Calculated properties

We ran r2SCAN+rVV10 on an orthorhombic (Pca2_1) Hf0.5Zr0.5O2(001) ferroelectric capacitor with Mo(110) electrodes at zero bias (8 cation planes thick, ordered alloy, bcc Mo strained to fit the film, single domain, polarization counted from cubic fluorite, with Sn in place of all the outermost cations at its top interface, polarized away from the top interface, at the interface that the polarization points toward) (remark: not checked against measurements; an interface reacted; the film reconstructed here) and found that its distance along the interface normal from the film's last cations to the 1st electrode layer is 2.61 Å, its Δz_buckling (first electrode layer) is 0.29 Å, its areal charge density σ of the nearer electrode half from Bader analysis is 0.55 e/nm², its average Bader charge of the film's outermost O atoms is -1.26 e and its Δz_max of the film's O beyond its outermost cations is 1.08 Å.

We ran r2SCAN+rVV10 on a short-circuited Mo(110)/wurtzite Al0.67Sc0.33N(0001)/Mo(110) capacitor (8 cation planes thick, ordered alloy with zigzag chains of the rarer cation, bcc Mo strained to fit the film, abrupt single-domain model, with 1/3 N removed and 1/3 O added for each outermost cation at its top interface, polarized away from the top interface, at the interface that the polarization points away from) (remark: not checked against measurements) and found that its distance along the interface normal from the film's last cations to the 1st electrode layer is 2.66 Å, its Δz_buckling (first electrode layer) is 0.45 Å, its areal charge density σ of the nearer electrode half from Bader analysis is 1.85 e/nm², its average Bader charge of the film's outermost N atoms is -2.04 e, its average Bader charge of the film's outermost O atoms is -1.62 e and its Δz_max of the film's N beyond its outermost cations is 0.85 Å.

We ran r2SCAN+rVV10 on an orthorhombic (Pca2_1) HfO2(001) ferroelectric capacitor with Mo(110) electrodes at zero bias (8 cation planes thick, bcc Mo strained to fit the film, abrupt single-domain model, polarization counted from cubic fluorite, with 1/2 H added for each outermost cation at its top interface, polarized toward the top interface, at the interface that the polarization points toward) (remark: not checked against measurements) and found that its distance along the interface normal from the film's last cations to the 1st electrode layer is 2.61 Å, its Δz_buckling (first electrode layer) is 0.34 Å, its areal charge density σ of the nearer electrode half from Bader analysis is 1.26 e/nm², its average Bader charge of the film's outermost H atoms is -0.51 e, its average Bader charge of the film's outermost O atoms is -1.26 e and its Δz_max of the film's H beyond its outermost cations is 1.37 Å.